First-principles data

tetragonal LaPdSb2 [P4/nmm], compare: mixture by BEEF-vdW -> energy of formation ΔEf at the BEEF-vdW level -0.856 eV/atom, σ(ΔEf) over the BEEF-vdW ensemble 0.129 eV/atom, spread of ΔE = E − E(competing-phase mixture) 39 meV per atom, ensemble probability of stability against decomposition into its competing phases 73 %
Mo2GaC MAX phase [P6_3/mmc], compare: mixture by BEEF-vdW -> energy of formation ΔEf at the BEEF-vdW level -0.102 eV/atom, σ(ΔEf) over the BEEF-vdW ensemble 0.127 eV/atom, spread of ΔE = E − E(competing-phase mixture) 29 meV per atom, ensemble probability of stability against decomposition into its competing phases 38 %
hexagonal La2NiSb2 [P6_3/mmc], compare: mixture by BEEF-vdW -> energy of formation ΔEf at the BEEF-vdW level -1.014 eV/atom, σ(ΔEf) over the BEEF-vdW ensemble 0.157 eV/atom, spread of ΔE = E − E(competing-phase mixture) 52 meV per atom, ensemble probability of stability against decomposition into its competing phases 56 %